rhombohedral InSiTe3 (R-3) by HSE06+D3(BJ) => calculated band gap 1.2 eV
monoclinic LaYO3 (P21/m) by PBEsol => calculated band gap 2.9 eV
trigonal Pb2CdS2Se (P-3m1) by PBEsol => mean electron effective mass 0.25 m_e
hexagonal CaCdOTe (P63mc) by PBEsol => volume 23 Å³/atom
Zr3TiBi2P2 (P3m1) by r²SCAN+SOC => volume 21 Å³/atom
tetragonal Ni4BC (P4/mmm) by HSE06 => density of states within about 0.2 eV of the Fermi level 0.155 states/eV per atom
In2B2P3Sb (R3m) by HSE06 => volume 20 Å³/atom
rhombohedral ordered Ga0.5Al0.5P (R3m), -0.75% biaxial strain in the (0001) plane by PBEsol on HSE06 bands + spin-orbit coupling (remark: doubtful) => hole mobility at 300 K (mean over directions) 197.8 cm²/(V s), hole mobility at 300 K (normal to the strained plane) 80.22 cm²/(V s)
rhombohedral CaNiSi2 (R3m) by r2SCAN => formation energy -0.5 eV/atom
rhombohedral ordered Mg0.25Hg0.75Se0.25Te0.75 (R3m), +1.6% biaxial strain in the (0001) plane by r²SCAN+D3(BJ)-ATM => energy relative to the unstrained cell 3.885 meV/atom, mean in-plane stress, positive in tension 1.161 GPa
orthorhombic CaSrGaSi (Amm2) by HSE06 => calculated band gap 0.0 eV
ErFe2Si2 (I4/mmm), +2% biaxial strain in the (001) plane, other dimensions held by PBEsol+SOC => net magnetic moment 0.6 μB/atom
tetragonal TaAgAl (I4mm) by PET-OMat-S (machine-learned potential) => shear modulus (Hill average) 48.09 GPa, Young's modulus (Hill average) 128.7 GPa, elastic constant C11 246.9 GPa, elastic constant C12 46.15 GPa, elastic constant C13 115.4 GPa, elastic constant C33 149.6 GPa
orthorhombic Ag3Al5 (Amm2) by PBEsol => bulk modulus 96 GPa
tetragonal ordered LaP0.5Sb0.5 (P4/mmm) by LDA (VWN) => density of states within about 0.2 eV of the Fermi level 0.116 states/eV per atom
orthorhombic Cu2SnS3 (Imm2), -2% biaxial strain in the (001) plane by MACE-MPA-0 (machine-learned potential) => lowest optical phonon at the zone centre (negative if imaginary) 66.28 cm⁻¹